Calculated properties

1. zinc-blende boron nitride, (110) face, film thickness 19.1 Å: DFT-LDA conduction band minimum below the vacuum level 4.58 eV; vs lab value: BN (cubic, F-43m): electron affinity = -0.3 eV